Computed values

Q: What does r2SCAN give for monoclinic Pd$_2$TaLi (space group C2/m)?
A: The shear modulus G is 41 GPa and the modulus of elasticity in tension is 105 GPa.

Q: What does PBE give for rhombohedral EuLi$_4$Te$_3$ (space group R$\bar{3}$m)?
A: The maximum atomic magnetic moment μ$_{max}$ is 6.88 μ_B, the saturation magnetisation μ_0M_s is 0.39 T and the ferromagnetic stabilization energy relative to the lowest competing magnetic order is 0.0 meV per magnetic atom.

Task: estimate the rev-vdW-DF2 result for rhombohedral SnRbF$_3$ (space group R3m).
Answer: D$_{calc}$ 4.13 g/cm3 and energy relative to competing phases 65 meV/atom

Task: estimate the r2SCAN result for orthorhombic AlNi$_4$Mn (space group Cmcm).
Answer: D$_{calc}$ 7.75 g/cm3, energy relative to competing phases 25 meV/atom, cohesive energy E$_c$ 4.59 eV/atom and D(E$_F$) 0.44 per eV per atom

Q: What does r2SCAN give for M-type lutetium tantalate (remark: without LO-TO splitting)?
A: The highest-frequency Γ mode without LO–TO splitting is 818 cm-1.

Q: What does HSE06 give for tetragonal CaSrF$_4$ (space group I4$_1$/amd)?
A: The calculated smallest valence-to-conduction band separation at the same k-point is 9.17 eV.

Task: estimate the HSE06 result for IrSbAs (space group P21/c).
Answer: calculated energy band gap 1.31 eV
In experiments on IrSbAs (phase not stated), the band gap is 0.4 eV (ceramic, approximate thermal gap, sintered sample, data up to 800 K, resistivity versus temperature).

Q: What does r²SCAN+rVV10 give for tetragonal TlAlF$_4$ (thallium tetrafluoroaluminate) (space group P4/mmm)?
A: The D$_{calc}$ is 6.19 g/cm3, the energy relative to competing phases is 10 meV/atom and the cohesive energy E$_c$ is 4.89 eV/atom.
As measured, TlAlF4 (P4/mmm) has a density of 6.09 g/cm³ (tetragonal).